dehydrated amorphous SiO<sub>2</sub> surface exposing strained silicon atoms and bearing 1.4 free OH groups per square nanometer, O atom (bonded to H and C; donating an H bond to O) of intact adsorbed EtCOOH, coverage 0.69 per nm²
functional: HSE06 ΔSCF on r2SCAN+rVV10 geometries
remark: its lab check passed, but had no case like this; one small patch, and a learned potential made the glass; the surface is metastable, as it has a lower form; at best metastable, as a reacted form is lower
E<sub>B</sub>(O 1s) (adsorbate-free surface E<sub>vac</sub> = 0, calibrated to one experimental line): 539.89 eV
O 1s CLS relative to the substrate component: 1.73 eV